Computed values

1. amorphous InGaZnO4 of low density (5.53 g/cm³), O atom (bonded to 2 In, 1 Ga and 1 Zn; 3.16 Å from the defect) at an O vacancy holding two H (charge 0; as two H on metals; the missing O was bonded to 2 In and 2 Zn; nearest metals In at 2.0 Å, Zn at 2.2 Å, In at 2.3 Å, Zn at 2.5 Å and Zn at 3.5 Å): LAK on r2SCAN geometries (remark: such values missed their lab check; a learned potential made the glass) ¹⁷O quadrupolar coupling constant C_Q 1.44 MHz